DFT results

CdIn2O6Si (R3), +1.5% [0001] uniaxial strain by PET-OMAD-S (machine-learned potential) => average volume per atom 11.3 Å³/atom
In3S6Sc (R-3), ε_biax = -1% in the (10-10) plane by GGA-PBEsol => strain energy 1.610 meV per atom, half-trace of the in-plane stress tensor (compression negative) -1.140 GPa
Al2CO (R-3m) by MACE-MPA-0 (machine-learned potential) (remark: without LO-TO splitting) => highest phonon wavenumber at q = 0 (without LO–TO splitting) 673 cm^-1
Cs2TiClBr5 (I4mm) by HSE06 (remark: doubtful: it includes the strain energy of another functional's geometry) => E_f -1.77 eV per atom
AlFe2Rh2Ti2Zn (P-4m2) by PET-OMat-S (machine-learned potential) => softest optical mode frequency at q = 0 (negative if unstable) 126.4 cm^-1
Zr2Ir3CuSi4 (P-4m2), +2% biaxial strain in the (001) plane by r²SCAN+SOC => N(E) within ~0.2 eV of E_F 0.411 states/eV per atom
Ag2B (P63/mmc) by GGA-PBEsol => N(E) within ~0.2 eV of E_F 0.350 states/eV per atom, shear modulus (VRH average) 38.20 GPa, polycrystalline Young's modulus (Hill) 104.2 GPa, stiffness matrix element C11 154.9 GPa, stiffness matrix element C12 97.75 GPa, stiffness matrix element C13 119.2 GPa
cubic Laves phase Al2Pu by HSE06 (remark: not the ground state) => average volume per atom 20.0 Å³/atom
chalcopyrite ZnGeAs2 (I-42d) by GLLB-SC => calculated lowest direct bandgap 0.444 eV; vs measured: band gap = 1.15 eV (chalcopyrite, at Γ)
ordered Mg0.5Hg0.5SnSe2 (P2/m) by GGA-PBEsol => N(E) within ~0.4 eV of E_F 0.220 states/eV per atom
CrIr6Ru2 (C2/m) by HSE06 => N(E) within ~0.2 eV of E_F 0.634 states/eV per atom
Br6Ge2Pb (C2/m) by mTASK => electron band mass 0.59 m0
Rh4Sc2SnZn (R-3m) by LDA => N(E) within ~0.2 eV of E_F 0.213 states/eV per atom
BiSb3Y4 (Cmmm), external pressure of 1 GPa by HSE06 => N(E) within ~0.2 eV of E_F 0.091 states/eV per atom
LuSeCl (Pmmn) by rev-vdW-DF2 => E_f -2.07 eV per atom
CuNi3Pt4 (I4/mmm) by BEEF-vdW => average volume per atom 13.8 Å³/atom
Co2CuPd2PtSi6 (Pm) by r²SCAN (remark: doubtful: the cells may differ in a second way, such as a distortion that only some of them made, so their differences needn't come from the stated change) => E_f -0.26 eV per atom
MoRu5 (Cmmm) by optB86b-vdW => N(E) within ~0.2 eV of E_F 1.111 states/eV per atom
CoCu2La2NiSi4 (P4mm) by LDA => average volume per atom 15.7 Å³/atom
InSc2Zn5 (Amm2) by r²SCAN => E_f -0.32 eV per atom
AuCu8 (I4/mmm) by HSE06 => N(E) within ~0.2 eV of E_F 0.228 states/eV per atom
Ba6Ni5O15 (R32), ε_biax = +1% in the (10-10) plane by GGA-PBEsol => average volume per atom 13.7 Å³/atom
BiTeY2 (P4/mmm) by r²SCAN => ρ_calc 7.018 g/cc, mean nearest-neighbor separation 3.119 Å
NiSi2 (Fm-3m), ε_biax = +0.75% in the (001) plane by GFN1-xTB (tight binding) => strain energy -0.131 meV per atom, half-trace of the in-plane stress tensor (compression negative) -0.004 GPa